[PBEsol] HfZrO4 [Pc], neutral Zr vacancy, 24-atom cell (remark: doubtful): calculated widest gap near the Fermi level = 3.302 eV